First-principles data

TS of the protolysis AlCl2F(g) + HCl(g) → AlCl3(g) + HF(g), on the singlet potential energy surface; ωB97X-D3(BJ); magnitude of ν_imag: 663 cm⁻¹; net Hirshfeld charge on the first reactant moiety: -0.11 e
Ru (No. 194), Cl–Cl complex, with each Cl sitting off-centre in its own Ru vacancy,, 96-site cell, d = 2.75 Å (sites 2.65 Å apart), no host neighbours in common, CN(Cl–Ru) = 4 for each Cl; r2SCAN meta-GGA; largest of the 2 distinct Cl off-site displacements: 0.69 Å
gas-phase reaction of Co(CH2CHCH2)(CO)3 with (CH3)2NNH2 to form Co(CH3N(CH3)NH)(CO)3 by proton transfer and CH3CHCH2 elimination; transition-state theory with Eckart tunneling on PBE0-D3(BJ)//ωB97X-D3(BJ) (remark: the same calculation in ωB97M-V missed its lab check on rates); common logarithm of the high-pressure limiting rate coefficient in cm³ molecule⁻¹ s⁻¹ at 100 °C: -26.9; common logarithm of the high-pressure limiting rate coefficient in cm³ molecule⁻¹ s⁻¹ at 200 °C: -24.7; common logarithm of the high-pressure limiting rate coefficient in cm³ molecule⁻¹ s⁻¹ at 300 °C: -23.2; common logarithm of the high-pressure limiting rate coefficient in cm³ molecule⁻¹ s⁻¹ at 400 °C: -22.1
clean rhodium (111) surface, ordered monolayer of the alkyne C14H26 (R-C≡CH → RCC* + ½ H2, R = dodecyl), areal density 5.36 nm⁻², 1-molecule supercell; optB88-vdW on rev-vdW-DF2 geometries (remark: not checked against measurements); grafting energy per molecule from the vapour onto the ungrafted surface (favourable when negative): -3.09 eV
5-layer stack of H-MoTe2 in AbA BcB AbA CaC AbA stacking, stacking listed bottom to top, anions in uppercase; DFT-LDA (remark: not checked against measurements); interlayer spacing between layers 1 and 2 from the bottom (nearest atomic planes): 3.330 Å; interlayer spacing between layers 2 and 3 from the bottom (nearest atomic planes): 3.339 Å; interlayer spacing between layers 3 and 4 from the bottom (nearest atomic planes): 3.344 Å; interlayer spacing between layers 4 and 5 from the bottom (nearest atomic planes): 3.335 Å
the reaction SiHCl3* → SiCl3* + H* on Co/Si-terminated CoSi(100) precovered with 1.9 (Cp) per nm², 1.56 nm² cell; rev-vdW-DF2; Si-H bond length in the transition state (breaking bond): 1.66 Å; modulus of the imaginary harmonic frequency of the transition structure on a rigid slab: 317 cm⁻¹; transition-state net Bader charge of the adsorbate: -0.36 e; change in forward activation energy on including zero-point energy: -0.11 eV
gaseous GaMe2(OH), name: hydroxodimethylgallium; G0W0@ωB97X-D3(BJ)//ωB97X-D3(BJ); E_B of occupied level 1 (numbered from the HOMO, degenerate levels grouped): 10.2 eV
cubic Y2O3 (Ia-3), In migration by the vacancy mechanism, path: the lowest for long-range travel, on Y's site, paired with a vacancy of Y, charge -3; r2SCAN meta-GGA (remark: a rival form or path lies close; not checked against measurements); E_m(ΔV/V_0 = -1.5%, hydrostatic strain): 2.420 eV; E_m(ΔV/V_0 = +1.5%, hydrostatic strain): 2.430 eV; E_m at -2% biaxial (001) in-plane strain, most favourable orientation: 2.143 eV; E_m at +2% biaxial (001) in-plane strain, most favourable orientation: 2.158 eV; diffusion barrier for the most favourable orientation under uniaxial [110] loading, strain -1%: 2.392 eV; diffusion barrier for the most favourable orientation under uniaxial [110] loading, strain +1%: 2.360 eV
zincblende InAs, Au_{In} center, neutral charge state, spin magnetic moment 2 μ_B; r2SCAN meta-GGA (remark: the host's gap nearly or wholly closes in this functional; sensitive to a small gap between the defect's levels); Au self-force constant along the softest principal axis: 4.4 eV/Å²; on-site force constant of Au along the intermediate principal axis: 4.4 eV/Å²; on-site IFC of Au (stiffest axis): 5.9 eV/Å²
Si(100)-2×1 slab with the dangling bond of every dimer atom saturated by one H, reaction Si-H* + Zr(NEtMe)4 → Si-Zr(NEtMe)3* + HNEtMe (ligand exchange on a hydrogen-ended surface), calculated in a cell of 1.18 square nanometers; rev-vdW-DF2//r2SCAN+rVV10 (remark: not checked against measurements; crowded by its periodic images; the saddle covers only part of the step); intrinsic activation energy (adsorbed state to transition state): 0.46 eV; relative energy of the TS (separated reactants = 0): -0.37 eV; reverse barrier from the adsorbed products: 0.24 eV
CuAl2 (No. 140), C16 crystal, stretched in the [001] direction, cell otherwise free to relax; r2SCAN meta-GGA; Cauchy stress at 7.5% tensile strain: 6.87 GPa
TiTaN2 (I41/amd), H migration by the interstitial mechanism, no tunneling, in the fastest direction, within the (001) plane, under 1 bar of H2, as if the solution stayed dilute and no compound formed; r2SCAN+rVV10 + harmonic transition-state theory on rescaled r2SCAN geometries and vibrations (remark: not checked against measurements; the real crystal is probably full of vacancies, unlike this ideal one); base-10 logarithm of the permeability in atoms per meter per second at 100 °C: -18.4; base-10 logarithm of the permeability in atoms per meter per second at 400 °C: -1.9; base-10 logarithm of the permeability in atoms per meter per second at 800 °C: 5.8
the transition state of the gas-phase abstraction Co(acac)2 + CH3 → Co(CH3C(O)CHC(CH2)O)(acac) + CH4, quintet path; acac: acetylacetonate; ωB97X-D3(BJ); magnitude of ν_imag: 1641 cm⁻¹; net Hirshfeld charge on the first reactant moiety: -0.02 e; integrated spin density on the atoms of reactant 1: 3.45
β-Si3N4(0001) carrying 6.0 F nm⁻² and 6.0 NH nm⁻², Hf atom (bonded to 4 Cl, and to F of the surface) of intact adsorbed HfCl4, θ = 0.67 nm⁻²; PBEsol ΔSCF on r2SCAN+rVV10 geometries (remark: not checked against measurements; less sure for a transition metal in a compound); E_B(Hf 4f7/2) − E_B(Hf 4f7/2 of Hf bonded to 4 Cl in gas-phase HfCl4): -1.15 eV
hydroxylated MgO(111) with 13.1 bridging OH groups per nm², band of the antisymmetric Mg-O stretch of O bonded to Hf and three Mg (one mode per cell) at the reacting site after the step O-H* + Hf(NMe2)4 → O-Hf(NMe2)3* + HNMe2, cell covering 0.9 square nanometres; rev-vdW-DF2 (remark: such values missed their lab check in r2SCAN+rVV10; the product may have lower forms; less sure, as it couples to atoms that were held); vibrational frequency in the harmonic approximation: 492 cm⁻¹
TiO2(101) (anatase), bare, reaction SiCl4 → SiCl3* + Cl* (dissociative adsorption), calculated in a cell of 1.16 square nanometers; r2SCAN+rVV10 (remark: charges from the smooth valence density); Q_Bader (gas-derived atoms, transition state): 0.02 e; total Bader charge of the incoming gas-phase atoms with the products adsorbed: 0.27 e
Al6Re (No. 63), Cl_{i} center; r2SCAN meta-GGA (remark: not checked against measurements; a lower pair with a displaced host atom isn't counted; a host atom left its site as it relaxed); formation energy relative to the most stable Cl site in the extreme Al-rich limit, where a native defect has zero formation energy: 0.66 eV; formation energy relative to the most stable Cl site in the extreme Re-rich limit, where a native defect has zero formation energy: 0.00 eV; formation energy relative to the most stable Cl site, at the midpoint of the chemical potential range: 0.00 eV
TaC (No. 225), suspended (100)-oriented film, 1.79 nm in thickness,, 8-layer slab; r2SCAN meta-GGA (remark: this method missed its lab check on elements' work functions); workfunction ϕ: 3.57 eV
amorphous InGaZnO4 of low density (4.75 g/cm³), O atom (neighbours Ga at 1.84 Å (which has 4 O), In at 2.12 Å (5 O), In at 2.12 Å (5 O)), defect-free, quenched sample 5, 1 eV broadening, energy scale calibrated to ZnO's measured peak; r2SCAN with half a core hole (remark: not checked against measurements; a learned potential made the glass); absorption cross-section at the only O K-edge peak: 1.97 Mb
amorphous In-Zn oxide (In:Zn = 5:1), O atom (bonded to 3 In and 1 Zn; 2.96 Å from the defect) at an O vacancy holding one H (charge -1; as H on metal; the missing O was bonded to 3 In; nearest metals In at 1.7 Å, In at 1.9 Å, In at 2.3 Å, Zn at 3.0 Å and In at 3.8 Å); LAK on r2SCAN geometries (remark: such values missed their lab check; a learned potential made the glass; it may ionize in a larger cell; metals trap two of the electrons, and in HSE06 such forms are almost never as stable as charge +1); ¹⁷O C_Q: 1.62 MHz
Ti3SiC2 (No. 194), Sb_{i} center; optB86b-vdW on r2SCAN geometries (remark: not checked against measurements; it pushes an atom of Si off its site); heat of solution of Sb from bulk antimony: 1.57 eV
c-BAs, H_{i} center, net spin moment: 0 μB for charge +1, 1 μB for charge 0; DD-r2SCAN (remark: such values missed their lab check); E_rel (q = +1, from the q = 0 geometry): 0.20 eV; Huang-Rhys parameter for charge state +1, from the relaxed geometry of charge state 0: 6.8; energy of the effective phonon mode at charge +1, 1D configuration coordinate for the +1/0 transition: 29 meV; E_rel (q = 0, from the q = +1 geometry): 0.26 eV; Huang-Rhys parameter for charge state 0, from the relaxed geometry of charge state +1: 8.3; energy of the effective phonon mode at charge 0, 1D configuration coordinate for the +1/0 transition: 31 meV
wurtzite-phase Al0.67Sc0.33N(0001) layer between two platinum (111) contacts held at the same potential, 8 cation planes thick, ordered alloy with zigzag chains of the rarer cation, fcc Pt strained to fit the film, single domain, with 1/3 F added for each outermost cation at its top interface, polarized toward the top interface; PBEsol on r2SCAN+rVV10 geometries (remark: the same calculation in HSE06 missed its lab check); n-type Schottky barrier with polarisation pointing away from the interface: 1.43 eV; Schottky barrier for electrons Φ_Bn (P toward the contact): 0.71 eV; hole Schottky barrier height with polarization pointing away from the interface: 1.16 eV; Schottky barrier for holes Φ_Bp (P toward the contact): 1.88 eV
polar Pca2₁ phase of HfO2 with 6.25 cat.% Gd and compensating vacancies on 1.56% of O sites, (111) epitaxial film, -1% biaxial strain, alloy modeled by one Hf30Gd2O63 SQS, polarization reversal of 32 formula units along the lowest path found without constraints; DFT (PBEsol) (remark: not checked against measurements); energy barrier to polarisation reversal, ΔE_b: 34.4 meV per formula unit